First-principles data

| Crystal | Space group | Theory | Result |
|---|---|---|---|
| C10H16N2O4 | P21 | r²SCAN+rVV10 | mean Bader basin volume (C) 9.8 Å³; mean Bader basin volume (H) 5.6 Å³; mean Bader basin volume (O) 16.3 Å³; mean Bader basin volume (N) 8.2 Å³ |
| Co3 Cr1 Ti4 | P4/mmm | DFT (r2SCAN) | electrons per atom (filled shells, Ti 3d) 2.9; band centre from the Fermi level (filled shells, Ti 3d) -2.12 eV; electrons per atom (filled shells, Cr 3d) 5.2; band centre from the Fermi level (filled shells, Cr 3d) -1.74 eV; electrons per atom (filled shells, Co 3d) 7.8; band centre from the Fermi level (filled shells, Co 3d) -2.55 eV |